PBE gives orthorhombic Ca2Pd2Zn [Immm] a magnetic moment per atom of 0.00 μB per atom.
r2SCAN+rVV10 gives PtSnI6 [P42/mcm] a magnetic moment per atom of 0.00 μB per atom.
r2SCAN+rVV10 gives monoclinic LaLuOSe2 [P21/m] a magnetic moment per atom of 0.00 μB per atom.
r2SCAN+rVV10 gives K2PdBrF3 [Pma2] a magnetic moment per atom of 0.00 μB per atom.
r2SCAN gives tetragonal Li4Sr [I4/mmm] a magnetic moment per atom of 0.00 μB per atom.
r2SCAN+U predicts that rhombohedral CdCr2TiO6 [R3] has a magnetic moment per atom of 0.00 μB per atom.
r2SCAN predicts that orthorhombic LiFe(CN2)2 [Pnnm] has a magnetic moment per atom of 0.00 μB per atom.
r2SCAN gives tetragonal KAgS [P4/nmm] a magnetic moment per atom of 0.00 μB per atom.
r2SCAN+D4 gives monoclinic ScNbI6 [P2/m] a magnetic moment per atom of 0.00 μB per atom.
r2SCAN+rVV10 gives Mn3Br2Cl5 [P-1] a magnetic moment per atom of 0.00 μB per atom.
r2SCAN predicts that Hf3Ni4Be2Si2 [Immm] has a magnetic moment per atom of 0.00 μB per atom.
r2SCAN gives orthorhombic Nb2V3MoFe3 [Imma] a magnetic moment per atom of 0.59 μB per atom.